| crystal | symmetry | system | method | remark | result |
|---|---|---|---|---|---|
| PbGe | Pmma | - | HISS | - | computed E_gap 0.00 eV |
| GaNi2La | R-3m, No. 166 | lattice fixed to that of LaNi2Si | vdW-DF2 | - | computed E_gap 0.00 eV |
| Pd2AgZn | Fm-3m | at 4 GPa | HISS | without LO-TO splitting | maximum zone-center phonon frequency (no LO-TO splitting) 207 cm⁻¹ |
| TlIrZrMg | F-43m, No. 216 | - | DFT-HSE06 | - | effective mass of electrons 0.89 m₀ |
| ZnSc3C | Pm-3m, No. 221 | - | PET-OMAD-S (machine-learned potential) | - | min. optical phonon freq. at Γ (imag. as negative) 115.9 cm⁻¹ |
| CuCdAlTe3 | Cm | - | DFT-HSE06 | - | computed minimum direct band gap 1.475 eV |
| VNiInBr6 | P312, No. 149 | - | DFT-r2SCAN | not the ground state | mass density 4.760 g/cm^3; ⟨dNN⟩ 2.604 Å; a-axis lattice constant 6.637 Å; unit cell dimension c 6.438 Å; average Ni-site bond length (6 nearest neighbors) 2.550 Å |
| Al2In3P2Sb3 | R3m, No. 160 | biaxially strained by -3% in the (0001) plane | PBEsol0 | - | computed E_gap 0.97 eV |
| SnTi2 | I4/mmm, No. 139 | shear strain of +3.6% between the [001] and [100] directions | r²SCAN-L | - | DOS within ~0.2 eV of EF 1.117 states/eV per atom; Fermi-surface average of vF 1.799 10⁵ m/s; strain energy 6.951 meV/atom; τ_shear 3.347 GPa |
| Ca2AgInSe4 | I-42m | - | DFT (LDA) | - | E_f -1.02 eV/atom |
| Au4Pt2Ba | I4/mmm, No. 139 | - | DFT-HSE06 | - | atomic volume 19.9 A^3/atom |
| Al2InBP4 | R3m, No. 160 | - | DFT-PBEsol | - | E_f -0.19 eV/atom |
| CdGeIn4O8 | R3m, No. 160 | - | SevenNet-l3i5 (machine-learned potential) | without LO-TO splitting | maximum zone-center phonon frequency (no LO-TO splitting) 560 cm⁻¹ |
| RhAgCs2F6 | Fm-3m, No. 225 | - | SevenNet-0 (machine-learned potential) | - | E_f -2.00 eV/atom |
| VP4 | C2/c, No. 15 | -2.4% (100) biaxial strain, out-of-plane dimension fixed | DFT-PBEsol | - | computed E_gap 0.00 eV |
| Al2In2NP3 | Pmm2, No. 25 | +1.5% [010] uniaxial strain | GFN1-xTB (tight binding) | - | min. optical phonon freq. at Γ (imag. as negative) 56.88 cm⁻¹ |